| compound | symmetry | system | method | remark | result |
|---|---|---|---|---|---|
| beta-Si3N4 | P63/m | As on Si's site, charge -3, As relaxed off the site, like an interstitial beside a vacancy, no free-carrier scattering, 1e20 defects/cm³, averaged over directions | PBEsol (partly with r2SCAN force constants) + T-matrix and Boltzmann transport | the same calculation in r2SCAN missed its lab check on dopants that give free carriers; the defect's scattering is probably a little low; this method makes the pure crystal's conductivity far too high | added thermal resistivity at 300 K 14 m K/kW |
| isolated Pd adatom at the A step of stepped Zn(0001) (square microfacet) | - | - | RPBE | the same calculation in r2SCAN+rVV10 missed its lab check on metal adatoms; the adatom is metastable, as it's lower once it enters or rearranges the surface | adsorption energy at the step's foot, from the free atom (negative if bound) -3.465 eV |
| clean InP(110) | - | reaction Te(C2H5)2(g) → TeC2H5* + C2H5* (dissociative adsorption; TeC2H5 goes to the In atom and C2H5 to the P atom) at two bonded surface atoms (bare In and bare P), 1.47 nm² cell | r2SCAN+rVV10 | its k-points omit Γ, so the gap may be too wide | highest occupied level of the slab (before the step, relative to vacuum) -5.61 eV; lowest unoccupied level of the slab (before the step, relative to vacuum) -3.66 eV |
| the gas-phase oxygen transfer Rh(EtCp) + N2O → RhO(EtCp) + N2 | - | - | PW6B95-D3(BJ)//ωB97X-D3(BJ) | the same calculation in ωB97M-V missed its lab check on transition metals' reaction enthalpies | reaction enthalpy at 298 K -254.6 kJ/mol |
| bare wurtzite ZnO(10-10) | - | ordered monolayer of the amine C12H27N (R-NH2 → RNH2*, R = dodecyl), 4.47 molecules per nm², 3 per cell | optB88-vdW on rev-vdW-DF2 geometries | not checked against measurements | reaction energy per molecule (from the uncoated surface and the gas, negative if favourable) -2.65 eV |
| clean NiSi(010) surface (indexed in Pnma with b as the shortest axis) | - | C atom (in C6H7; bonded to 3 C, and to Ni of the surface) of reacted Pt(MeCp)Me3 (split into C2H6Pt (on Ni and Si), C6H7 (on Ni and Si) and CH3 (on Si)), 0.89 nm⁻² coverage | r2SCAN+rVV10 | the thin slab distorts; the surface is metastable, as it has a lower form; other products may be lower | shortest bond length C-C 1.39 Å; longest bond length C-C 1.49 Å; bond length C-Ni (to the surface) 2.33 Å; height above the adsorbate-free surface's top heavy atom 2.4 Å |
| Zn_2 cluster on Mo(110) with a 1/2 ML (2×1) O overlayer in threefold hollows | - | most stable configuration found, no reaction with the surface | RPBE | the same calculation in r2SCAN+rVV10 missed its lab check | binding energy per atom against isolated adatoms (positive if bound) 0.11 eV; energy to detach one atom as an isolated adatom 0.22 eV; energy per atom relative to the bulk metal 0.28 eV; binding energy per atom against free atoms (positive if bound) 0.46 eV |
| CC(CF3)O on Rh(100) | - | - | r2SCAN+rVV10//rev-vdW-DF2 | the same calculation in rev-vdW-DF2 missed its lab check | formation energy (against CH4(g), H2O(g), HF(g) and H2(g)) 5.19 eV |
| monoclinic O2Zr | P2_1/c | complex formed by a Nb-for-Zr substitution and a H interstitial, most favourable atomic arrangement for each defect charge | hybrid DFT (HSE06) | the supercell may bias an open shell's anisotropy; not checked against measurements | lowest principal value of the elastic dipole (positive if it expands the crystal) (charge -1, Fermi level at the valence band top) -6.2 eV; middle principal value of the elastic dipole (positive if it expands the crystal) (charge -1, Fermi level at the valence band top) 1.7 eV; highest principal value of the elastic dipole (positive if it expands the crystal) (charge -1, Fermi level at the valence band top) 4.5 eV |
| a single Si adatom on Hf(0001) | - | - | transition-state theory on r2SCAN+rVV10 with PBEsol's prefactor | this method missed its lab check on barriers; the slab's magnetism may be an artefact | rate per path of hopping in the easiest direction (25 °C) 8.4e+07 s⁻¹; rate per path of hopping in the easiest direction (100 °C) 7.5e+08 s⁻¹; rate per path of hopping in the easiest direction (250 °C) 9.3e+09 s⁻¹; rate per path of hopping in the easiest direction (400 °C) 3.7e+10 s⁻¹ |
| α-AlF3(01-12), 5c site | - | ligand transfer F* + Al(CH3)3 → CH3* + AlF(CH3)2, which hands CH3 to a top Al atom (originally bonded to 5 F; already with 2 CH3 in place of as many F), 1.92 nm^2 surface supercell | r2SCAN+rVV10 | the reference surface relaxed to a lower form; the saddle covers only part of the step | Bader charge of the reacting F atom at the transition state -0.91 e; Bader charge of the reacting C atom at the transition state -0.84 e |
| wurtzite GaN with Zn on 25% of the cation sites and Ge on 25% of the cation sites | - | stress-free, one quasi-random Ga24Zn12Ge12N48 cell | hybrid DFT (HSE06) | the same calculation in r2SCAN+rVV10 missed its lab check | optical permittivity perpendicular to c 5.27; optical permittivity along c 5.42 |
| 4H-CSi | - | complex formed by an Al-for-Si substitution and a C-on-Si antisite defect, most favourable atomic arrangement for each defect charge | DFT (r2SCAN) | not checked against measurements | lowest principal value of the elastic dipole (positive if it expands the crystal) (charge -1, Fermi level at the valence band top) -10.9 eV; middle principal value of the elastic dipole (positive if it expands the crystal) (charge -1, Fermi level at the valence band top) -8.7 eV; highest principal value of the elastic dipole (positive if it expands the crystal) (charge -1, Fermi level at the valence band top) -6.5 eV |
| near-interfacial O_i defect in an a-Al2O3/a-In3GaZn2O8 stack | - | In3GaZn2O8 (amorphous), 2.8 Å in from interface 1, first coordination shell 1 In + 1 O + 1 Zn at defect charge +2 vs. 1 Al + 2 In + 1 Zn at -2 | DFT (r2SCAN) | one site in one model; the glass itself may hold the carrier; not converged with the cell's size; the same calculation in HSE06 missed its lab check | transition level above valence band of amorphous In3GaZn2O8 (+1/0) 0.43 eV |
| bare Nb(110) | - | ordered monolayer of the thiol C4H10S (R-SH → RS* + ½ H2, R = butyl), 3.72 molecules per nm², 2 per cell | optB88-vdW on rev-vdW-DF2 geometries | not checked against measurements | reaction energy per molecule (from the uncoated surface and the gas, negative if favourable) -3.06 eV |
| cubic AsB | F-43m | complex formed by a C-for-As substitution and a Si-for-B substitution, charge 0, C3v symmetry, atom: the defect's C, with 3 B and 1 Si as neighbours | DFT (r2SCAN) | - | on-site force constant (stiffest axis, with all other atoms held) 22.2 eV/Å²; on-site force constant (middle axis, with all other atoms held) 17.4 eV/Å²; on-site force constant (softest axis, with all other atoms held) 17.3 eV/Å² |
| gas-phase dissociative ionization e⁻ + Se(NH2)(NEt2) → Se(NH2)⁺ + NEt2 + 2 e⁻ | - | - | r2SCAN-D4//ωB97X-D3(BJ) | not checked against measurements | thermochemical threshold energy at 0 K 10.29 eV |
| pristine Ag(111) | - | ordered monolayer of the alkyne C14H26 (R-C≡CH → RCC* + ½ H2, R = dodecyl), surface density 5.56 molecules per nm², 2 in each cell | rev-vdW-DF2 | this kind of calculation missed its lab check; such changes were mostly too negative | change in work function on coating -1.68 eV |
| Ge(111), with one H on each top Ge atom | - | ordered monolayer of the alkene C8H8 (Ge-H* + R-CH=CH2 → Ge-CH2CH2R*, R = phenyl) | BEEF-vdW on rev-vdW-DF2 geometries | not checked against measurements; a small difference, which magnifies errors | reaction energy per added molecule (on going from 3.61 to 4.81 per nm², negative if favourable) 0.1 eV |
| MoSi2 | I4/mmm | dissolved La, rich limits set by the pure elements or spontaneous vacancies, ignoring other compounds | optB86b-vdW on r2SCAN geometries | the same calculation in r2SCAN missed its lab check; may not be converged with the cell's size; this route is in doubt | equilibrium activation energy of diffusion by Si vacancies, from its most stable site (Mo-rich) 1.14 eV; equilibrium activation energy of diffusion by Si vacancies, from its most stable site (Si-rich) 1.82 eV |
| interstitial Ge in amorphous W39Si23N38 | - | relaxed from the largest voids, site-averaged | DFT (r2SCAN) | a learned potential made the glass | Bader charge of Ge (at the easiest hop's saddle) 0.57 e; Bader volume of Ge (at the easiest hop's saddle) 15.9 Å³; magnetic moment of Ge (at the easiest hop's saddle) 0 μB; distance from Ge to its nearest atom (at the easiest hop's saddle) 1.96 Å |
| NNb | Fm-3m | under uniaxial compression along [111], all other stress components relaxed | DFT (r2SCAN) | in r2SCAN the structure is unstable, or nearly so, even before it's strained | distance between the Nb-N neighbours that the load stretches most (at 10% compressive strain) 2.196 Å; distance between the Nb-N neighbours that the load stretches most (at 12% compressive strain) 2.196 Å; distance between the Nb-N neighbours that the load stretches most (at 14% compressive strain) 2.200 Å; distance between the Nb-N neighbours that the load stretches most (at 16% compressive strain) 2.205 Å; distance between the Nb-N neighbours that the load stretches most (at 17.3% compressive strain) 2.208 Å; distance between the Nb-N neighbours that the load stretches most (at 18% compressive strain) 2.210 Å |
| amorphous InGaO_x (In/Ga = 2/1) | - | O atom (bonded to 1 In and 2 Ga; 2.37 Å from the defect) at an O vacancy (charge +2; the missing O was bonded to 1 In and 2 Ga; nearest metals Ga at 2.1 Å, Ga at 2.2 Å, In at 2.3 Å, Ga at 3.2 Å and In at 3.5 Å) | HSE06 on r2SCAN geometries | such values missed their lab check; a learned potential made the glass | quadrupole coupling C_Q of ¹⁷O 6.29 MHz |
| elementary step Si3H8* → SiH3SiH2SiH2* + H* on CoSi2(111) (Si termination) with 1,4-diisopropyl-1,4-diazabutadiene pre-adsorbed at 0.7 per nm² | - | 1.49 nm² cell, iPr-dad: 1,4-diisopropyl-1,4-diazabutadiene | RPBE//rev-vdW-DF2 | an adsorbed state may be short-lived | reverse activation barrier from the separately adsorbed products 1.48 eV |
| initially bare Si(111), with adatoms and rest atoms (2×2), then modified (added H: 15.6 per nm²) | - | recoil ejection of SiH3 from the surface, 1.54 nm² cell, 0 K, one simulation of a 3.928 eV kick along the outward normal to the whole SiH3 unit, which is anchored by 1 Si-Si bond and whose Si sits 0.73 Å below the top atom | r2SCAN molecular dynamics | - | force pulling the SiH3 back (at 12.38 fs) 2.07 eV/Å; force pulling the SiH3 back (at 22.9 fs) 2.00 eV/Å; force pulling the SiH3 back (at 38.3 fs) 1.70 eV/Å; force pulling the SiH3 back (at 60.3 fs) 0.98 eV/Å; force pulling the SiH3 back (at 93.3 fs) 0.41 eV/Å |
| SiBrI2 on Si-terminated Mo5Si3(110) | - | - | rev-vdW-DF2 | this method missed its lab check | formation energy (against HBr(g), SiH4(g), HI(g) and H2(g)) -3.92 eV |
| reaction Sc(Me-amd)3* → Sc(CH3NC(CH3)NCH2)(Me-amd)2* + H* on Al/Sc-terminated Al3Sc(111) precovered with 10.3 Sc per nm² | - | 2.03 nm² cell, Me-amd: N,N'-dimethylacetamidinate | RPBE//rev-vdW-DF2 | the barrier may be too high, as the path starts above the reactants' lowest state; the surface itself rearranges; it binds differently on the clean surface | energy of the transition state less that on the clean surface, both relative to the gas -3.19 eV |
| the gas-phase protolysis In(NH2)2F + NH3 → In(NH2)3 + HF | - | - | collision-limit rate theory on ωB97M-V//ωB97X-D3(BJ) | this method missed its lab check on rates; no saddle was found, and the real rate may be far lower | log10 of an upper bound on the rate constant in cm³ molecule⁻¹ s⁻¹ (100 °C, high-pressure limit) -18.5; log10 of an upper bound on the rate constant in cm³ molecule⁻¹ s⁻¹ (200 °C, high-pressure limit) -16.5; log10 of an upper bound on the rate constant in cm³ molecule⁻¹ s⁻¹ (300 °C, high-pressure limit) -15.2; log10 of an upper bound on the rate constant in cm³ molecule⁻¹ s⁻¹ (400 °C, high-pressure limit) -14.3 |
| gaseous Al(NEtMe)2 | - | name: bis(ethylmethylamido)aluminium | binary-encounter-Bethe (BEB) theory on G0W0 levels//ωB97X-D3(BJ) | this method missed its lab check | peak total electron-impact ionization cross section 26.7 Å² |
| GaN(0001) at θ(F) = 0.75 ML with respect to top-layer Ga | - | etch step *GaF2 + HF(g) → *GaF2-F + H (on 1 N) (HF splitting its H-F bond), 1.05 nm^2 surface supercell | RPBE//r2SCAN+rVV10 | not checked against measurements; the polar slab has an unscreened field | activation barrier (from the adsorbed state) 1.50 eV; transition-state energy (relative to the separated reactants) 0.97 eV |
| alpha-Al2O3 | - | Ir-for-Al substitution, charge -2, spin 1, about C3 symmetry, nucleus: Ir with 6 O at 2.13 to 2.32 Å, part of the defect and with the most spin | hybrid DFT (HSE06) | transition-metal guests' couplings missed their lab check; this charge is never the stable one; much of the isotropic part may be the PAW potential's error; the PAW potential made test molecules' isotropic parts too large; the orbital term is left out, and may be large; the isotropic part lacks core polarization; in a test radical the isotropic part was over 25% off the all-electron value | principal ¹⁹³Ir hyperfine value (smallest in size) -134 MHz; principal ¹⁹³Ir hyperfine value (middle in size) -134 MHz; principal ¹⁹³Ir hyperfine value (largest in size) -142 MHz |
| O3PbZr | Pbam | Mn interstitial | r2SCAN with HSE06 band edges | a lower state may be missing; less sure for a partly filled d or f shell; the host's gap is unsure | transition level above valence band (+4/+3) 0.73 eV; transition level below conduction band (+4/+3) 3.12 eV; transition level above valence band (+3/+2) 2.51 eV; transition level below conduction band (+3/+2) 1.34 eV |